CHGNet 0.3.0 (machine-learned potential) run on Ge3 Mo2 Si1 (Pm), under 15 GPa pressure finished: cell volume per atom = 14 A^3/atom